Computed values

| Compound | System | Theory | Remark | Result |
|---|---|---|---|---|
| otherwise H-terminated Si(110) | band of the Si-H stretch of SiH2 bonded to C and Si (2 modes per cell) at the reacting site after the step SiH3CH3(g) → SiH2CH3* + H* (at two bonded surface atoms (bare Si and bare Si)), 1.3 nm² supercell | r²SCAN+rVV10 | the product may have lower forms | mean length of the bonds involved in the stretch 1.486 Å; bond-parallel Cartesian force constant k_∥ between the two bonded atoms 16.4 eV/Å² |
| hydroxylated (101) face of α-cristobalite SiO2 with 4.9 OH nm⁻² present as single silanols | band of the O-H stretch of hydrogen-bonded OH bonded to Si (the higher in wavenumber of 2 such; one mode per cell) at the reacting site after the step O-H* + Hf(OMe)4 → O-Hf(OMe)3* + MeOH, 1.6 nm² supercell | DFT-PBEsol | the product may have lower forms | mean length of the bonds involved in the stretch 0.997 Å |